DFT results

AgAlGeS$_{4}$ (I$\bar{4}$) by r2SCAN → direction-averaged optical dielectric constant 5.626, directionally averaged long-wavelength refractive index 2.372, n$_{e}$ − n$_{o}$ -0.051
rock-salt MgSe (Fm-3m), -1.5% uniaxial strain along [111] by r2SCAN → direction-averaged optical dielectric constant 5.760, directionally averaged long-wavelength refractive index 2.400, n$_{e}$ − n$_{o}$ -0.007; vs experimental value: unstrained MgSe (rock salt, Fm-3m): refractive index 2.44 (at 589 nm); unstrained MgSe (rock-salt, Fm-3m): electronic permittivity 5.95